Ag2 F6 Pt1 (No. 148) / r²SCAN+rVV10 / shear modulus: 6.6 GPa / Young's modulus: 19.0 GPa / Poisson ratio: 0.43 / density: 7.15 g/cm³ / hydrostatic bulk modulus: 36.7 GPa / universal anisotropy index: 14
Lu1 O19 Ta7 (No. 188) / r²SCAN / bulk over shear modulus: 3.40 / longitudinal sound speed: 5.67 km/s / transverse sound speed: 2.61 km/s / mean sound speed: 2.94 km/s / Debye temperature: 379 K / minimum lattice thermal conductivity: 1.1 W/(m K)
Au2 Mg2 Sc1 Zn2 (No. 166) / r²SCAN / formation energy: -0.50 eV/atom
Ga1 Mn1 Pt6 (No. 123) / r²SCAN / permittivity at 633 nm (ε1): 0.15 / permittivity at 633 nm (ε2): 27